crystal, case, functional, remark, result
H absorbed interstitially just under the (111) surface of Mo, "the most weakly bound atom of an adsorbed layer of 15.5 H atoms/nm² (8 per cell), with the others left on the surface, most stable site 2.15 to 4.3 Å deep", rev-vdW-DF2, -, signed vertical distance of H above the clean slab's top atoms -4.68 angstrom; H–Mo nearest-neighbour distance 1.83 angstrom; distance from H to its nearest H neighbor in the adlayer 5.47 angstrom; q_Bader(H) -0.49 e
H_Ta defect 4.2 Å beneath the Si-terminated (101̄2) surface of TaSi₂, "H sits at the side of the vacancy, whose formation is included", rev-vdW-DF2, -, signed vertical distance of H above the clean slab's top atoms -2.98 angstrom; H offset from the lattice site 1.51 angstrom; H–Ta nearest-neighbour distance 1.82 angstrom; H–Si nearest-neighbour distance 1.91 angstrom; q_Bader(H) -0.40 e; greatest distance moved by a host atom 0.27 angstrom
substitutional hydrogen impurity on a host site 0.7 Å below the stepped (211) face of rhodium, "H sits at the side of the vacancy, whose formation is included", rev-vdW-DF2, -, signed vertical distance of H above the clean slab's top atoms -0.10 angstrom; H offset from the lattice site 1.95 angstrom; H–Rh nearest-neighbour distance 1.74 angstrom; q_Bader(H) -0.12 e; greatest distance moved by a host atom 0.11 angstrom
Co/Si-terminated CoSi₂(110) with H in a subsurface interstitial position, "the most weakly bound atom of an adsorbed layer of 9.9 H atoms/nm² (8 per cell), with the others left on the surface, most stable site 2.15 to 4.3 Å deep", rev-vdW-DF2, -, signed vertical distance of H above the clean slab's top atoms -3.09 angstrom; H–Co nearest-neighbour distance 1.47 angstrom; distance from H to its nearest H neighbor in the adlayer 4.80 angstrom; q_Bader(H) -0.24 e
H in place of one Pd atom 1.9 Å below the Pd(100) surface, "H sits at the side of the vacancy, whose formation is included", rev-vdW-DF2, -, signed vertical distance of H above the clean slab's top atoms 0.25 angstrom; H offset from the lattice site 2.18 angstrom; H–Pd nearest-neighbour distance 1.94 angstrom; q_Bader(H) -0.07 e; greatest distance moved by a host atom 0.11 angstrom
H in place of one Ru atom in the top plane of the Ru(10-10) surface, "H sits at the side of the vacancy, whose formation is included", rev-vdW-DF2, "metastable, as the impurity lies lower away from the site", signed vertical distance of H above the clean slab's top atoms 0.64 angstrom; H offset from the lattice site 1.73 angstrom; H–Ru nearest-neighbour distance 1.80 angstrom; q_Bader(H) -0.22 e; greatest distance moved by a host atom 0.07 angstrom
atomic H on the Si-terminated C49-TiSi2(021) surface, "axes a < c < b, the most weakly bound atom of an adsorbed layer of 9.8 H atoms/nm² (8 per cell), with the others left on the surface, most stable site", rev-vdW-DF2, the real surface would probably be partly covered by its own adatoms, signed vertical distance of H above the clean slab's top atoms 0.38 angstrom; H–Si nearest-neighbour distance 1.64 angstrom; H–Ti nearest-neighbour distance 2.02 angstrom; distance from H to its nearest H neighbor in the adlayer 2.36 angstrom; q_Bader(H) -0.63 e
H substituting for one Ru atom in the top layer of the Al/Ru-terminated RuAl(110) surface, "H sits at the side of the vacancy, whose formation is included", rev-vdW-DF2, -, signed vertical distance of H above the clean slab's top atoms 0.75 angstrom; H offset from the lattice site 1.73 angstrom; H–Ru nearest-neighbour distance 1.69 angstrom; H–Al nearest-neighbour distance 2.00 angstrom; q_Bader(H) -0.41 e; greatest distance moved by a host atom 0.09 angstrom